DFT results

Task: estimate the transition-state theory on ωB97M-V//r2SCAN+rVV10 with a CCSD(T) cluster correction result for the etch step (*Si)2(*SiF)SiF + HF(g) → (*Si)2SiF2 + *SiHF (HF breaking the Si-Si dimer bond) on Si(100) 2×1 with both atoms of every dimer bearing one F (1.18 nm^2 surface supercell) (remark: r2SCAN+rVV10 missed its lab check on barriers).
Answer: log10 of the rate in s⁻¹ at which a free site reacts over the barrier with the gas at 1 Torr, 25 °C -20.6, log10 of the rate in s⁻¹ at which a free site reacts over the barrier with the gas at 1 Torr, 250 °C -10.4, log10 of the rate in s⁻¹ at which a free site reacts over the barrier with the gas at 1 Torr, 600 °C -4.9, log10 of the first-order rate constant in s⁻¹ for reaction of the adsorbed reactant at 25 °C -15.1 and log10 of the first-order rate constant in s⁻¹ for reaction of the adsorbed reactant at 250 °C -3.2

Q: What does transition-state theory on ωB97M-V//r2SCAN+rVV10 give for the ligand transfer F* + BCl3 → Cl* + BFCl2, which hands Cl to a top Si atom (originally bonded to 3 O and 1 F) on a-SiO2 surface, F surface density 4.1 nm⁻² (1.45 nm^2 surface supercell) (remark: r2SCAN+rVV10 missed its lab check on barriers; one patch of a glass that a learned potential made)?
A: The log10 of the rate in s⁻¹ at which a free site reacts over the barrier with the gas at 1 Torr, 150 °C is -13.1, the log10 of the rate in s⁻¹ at which a free site reacts over the barrier with the gas at 1 Torr, 250 °C is -10.4, the log10 of the rate in s⁻¹ at which a free site reacts over the barrier with the gas at 1 Torr, 350 °C is -8.6, the log10 of the first-order rate constant in s⁻¹ for reaction of the adsorbed reactant at 150 °C is -7.6, the log10 of the first-order rate constant in s⁻¹ for reaction of the adsorbed reactant at 250 °C is -4.0 and the log10 of the first-order rate constant in s⁻¹ for reaction of the adsorbed reactant at 350 °C is -1.5.